Simulation summary

When the (0 1 0) face of blossite (Cu2O7V2) (top layer O, then CuO) is calculated with r2SCAN meta-GGA, the outer atoms move out from slab middle (O) is -0.05 Å.
We ran r2SCAN meta-GGA on the (1 1 -2) face of B3Be2KO7 (space group C2/c) (top layer KBeO, then Be) and found that its outer atoms move out from slab middle (O) is 0.11 Å, its outer atoms move out from slab middle (Be) is -0.42 Å and its outer atoms move out from slab middle (K) is -0.06 Å.
We ran r2SCAN meta-GGA on the (0 1 0) face of La3RuSi3 (space group C2/m) (top layer La3RuSi3, then La3RuSi3) and found that its outer atoms move out from slab middle (La) is 0.09 Å and its outer atoms move out from slab middle (Ru) is -0.37 Å.
We ran r2SCAN+rVV10 on the (0 0 1) face of AsTeY (space group Pnma) (top layer Y, then Te) and found that its outer atoms move out from slab middle (Y) is -0.39 Å.
When the (0 0 1) face of Cl2Fe2O5Sr3 (space group I4/mmm) (top layer Cl, then Sr) is calculated with r2SCAN+U, the outer atoms move out from slab middle (Cl) is 0.04 Å.
When the (0 0 1) face of Ca2O5W (space group C2) (top layer O, then Ca) is calculated with r2SCAN meta-GGA, the outer atoms move out from slab middle (O) is -0.04 Å.
We ran r2SCAN meta-GGA on the (11-20) surface of La3NiWO6S3 (space group P63/m) (ending in half a plane of La over S) and found that its outer atoms move out from slab middle (La) is -0.40 Å.
We ran r2SCAN meta-GGA on the (0 0 1) face of IrPTi (space group Pnma) (top layer Ir, then P) and found that its outer atoms move out from slab middle (Ir) is -0.22 Å.
When the (0 1 0) face of AsIn3SSe2 (space group Pmn2_1) (top layer In, then Se) is calculated with r2SCAN+rVV10, the outer atoms move out from slab middle (In) is -0.26 Å.
When the (0 1 0) face of InNZr3 (space group Cmcm) (top layer a half-occupied layer of In, then 2 Zr) is calculated with r2SCAN meta-GGA, the outer atoms move out from slab middle (In) is -0.01 Å.
We ran r2SCAN+rVV10 on the (0 0 1) face of ottemannite S3Sn2 (top layer S, then Sn) and found that its outer atoms move out from slab middle (S) is 0.01 Å.
We ran r2SCAN meta-GGA on the (0 1 0) face of Ni7PtSi8 (space group P-1) (top layer Ni, then Si, Ni and Si) and found that its outer atoms move out from slab middle (Ni) is -0.14 Å.
When the (1 0 1) face of Mn7Pd9 (space group I4/mmm) (top layer a half-occupied layer of Mn2Pd2, then 2 Pd) is calculated with r2SCAN meta-GGA, the outer atoms move out from slab middle (Pd) is -0.19 Å and the outer atoms move out from slab middle (Mn) is -0.14 Å.
We ran r2SCAN meta-GGA on the (1 0 0) face of Co2Ge3Sc3 (space group Cmcm) (top layer Co2Ge3Sc3, then Co2Ge3Sc3) and found that its outer atoms move out from slab middle (Co) is -0.04 Å.
When the (1 0 0) face of BaGe3Rh (space group I4mm) (top layer BaGe3Rh, then BaGe3Rh) is calculated with r2SCAN meta-GGA, the outer atoms move out from slab middle (Ba) is 0.12 Å and the outer atoms move out from slab middle (Rh) is -0.17 Å.
When the (101) surface of CrCoSi (space group Pnma) (ending in CrSi over Cr) is calculated with r2SCAN meta-GGA, the outer atoms move out from slab middle (Cr) is -0.14 Å and the outer atoms move out from slab middle (Si) is 0.00 Å.